Computed values

rev-vdW-DF2 run on α-cristobalite SiO2(101) with 4.9 NH2 per nm², band of the antisymmetric N-H stretch of weakly hydrogen-bonded NH2 bonded to Si (8 modes per cell), 1.6 nm² cell (remark: not checked against measurements; one of several forms of this termination) finished: infrared intensity (per cell, field normal to the surface) = 37 km/mol
optB88-vdW//rev-vdW-DF2 run on the reaction RuCl* → Ru* + Cl* on Ru/Si-terminated CsCl-type RuSi(110) (remark: this method puts whole depositions too far uphill) finished: reaction energy (each species adsorbed separately) = 0.83 eV